Calculated properties

AsCsNa2 [R3m]; SevenNet-0 (machine-learned potential) (remark: without LO-TO splitting); highest zone-center phonon 201 cm⁻¹
As2In5N3 [R3m]; PET-OMat-S (machine-learned potential) (remark: without LO-TO splitting); highest zone-center phonon 509 cm⁻¹
BaLa2Pt [R-3m]; HSE (remark: without LO-TO splitting); highest zone-center phonon 118 cm⁻¹
Au2Pb [Fd-3m], (001) biaxial strain, ε = -1.5%; EAM (force field) (remark: without LO-TO splitting); highest zone-center phonon 132 cm⁻¹
Al8Cu [I4/mmm]; PET-OMat-S (machine-learned potential) (remark: without LO-TO splitting); highest zone-center phonon 304 cm⁻¹
Ca3OTe2 [P-3m1]; GGA-PBEsol (remark: without LO-TO splitting); highest zone-center phonon 305 cm⁻¹
Bi2Po3 [R-3m]; PET-MAD-S 1.6+D3(BJ) (machine-learned potential) (remark: without LO-TO splitting); highest zone-center phonon 110 cm⁻¹
TiFe2Zn [P4/mmm]; SevenNet-0 (machine-learned potential) (remark: doubtful: it relaxed to a cell whose proportions differ from the given one's by over 8%; without LO-TO splitting); highest zone-center phonon 315 cm⁻¹
ordered Mg0.25Cd0.25Zn0.25Hg0.25Te [Pmm2]; GGA-PBEsol (remark: without LO-TO splitting); highest zone-center phonon 273 cm⁻¹
C10H6N4O4 [Fmmm]; r²SCAN+D3(BJ) (remark: without LO-TO splitting); highest zone-center phonon 3215 cm⁻¹
Zr4SnS7Se3 [P3m1]; PET-OMAD-S+D3(BJ) (machine-learned potential) (remark: without LO-TO splitting); highest zone-center phonon 347 cm⁻¹
In3SiY3 [Imm2]; PET-OMat-S (machine-learned potential) (remark: without LO-TO splitting); highest zone-center phonon 330 cm⁻¹
Ba2ScTaO6 [P4/mmm]; GGA-PBEsol (remark: without LO-TO splitting); highest zone-center phonon 751 cm⁻¹
Fe3Se [Cmcm]; GGA-PBEsol (remark: without LO-TO splitting); highest zone-center phonon 289 cm⁻¹
Y2Pt5Si2 [P4/mmm]; GGA-PBEsol (remark: without LO-TO splitting); highest zone-center phonon 464 cm⁻¹
C2CaO6Zn [R-3]; r²SCAN (remark: without LO-TO splitting); highest zone-center phonon 1426 cm⁻¹